Simulation summary

Crystal & System & Method & Remark & Result \\
\hline
α-cristobalite SiO2(101) with 4.9 F per nm² & etch step (*O)2SiF2 + Cl2(g) → (*O)SiClF2 + *OCl (Cl2 breaking the Si-O back bond; once the site has reacted with 1 HF), 1.63 nm² cell & transition-state theory on HSE06-D3(BJ)//r2SCAN+rVV10 with a CCSD(T) cluster correction & r2SCAN+rVV10 missed its lab check on barriers; a higher saddle may lie on the way; a lower path may exist & log base 10 of the number of barrier crossings per second per open site from the gas at 25 °C and 1 Torr -50.6; log base 10 of the number of barrier crossings per second per open site from the gas at 250 °C and 1 Torr -28.0; log base 10 of the number of barrier crossings per second per open site from the gas at 600 °C and 1 Torr -15.9; common logarithm of the rate coefficient in s⁻¹ for crossing the barrier from the adsorbed state at 25 °C -45.1; common logarithm of the rate coefficient in s⁻¹ for crossing the barrier from the adsorbed state at 250 °C -21.0; common logarithm of the rate coefficient in s⁻¹ for crossing the barrier from the adsorbed state at 600 °C -8.1 \\
bare Ge(100)-p(2×2), buckled-dimer reconstruction & reaction SiCl4 → SiCl3* + Cl* (dissociative adsorption), in-plane supercell area 1.28 nm² & transition-state theory on rev-vdW-DF2//r2SCAN+rVV10 & r2SCAN+rVV10 missed its lab check on barriers & decadic logarithm of the rate per available site in 1/s, from the gas phase over the barrier, at 1 Torr and 100 °C 0.3; decadic logarithm of the rate per available site in 1/s, from the gas phase over the barrier, at 1 Torr and 200 °C 0.5; decadic logarithm of the rate per available site in 1/s, from the gas phase over the barrier, at 1 Torr and 300 °C 0.7; decadic logarithm of the rate per available site in 1/s, from the gas phase over the barrier, at 1 Torr and 400 °C 0.9; log10 of the rate coefficient in s⁻¹ for crossing the barrier out of the adsorbed state at 100 °C 6.7; log10 of the rate coefficient in s⁻¹ for crossing the barrier out of the adsorbed state at 200 °C 7.8 \\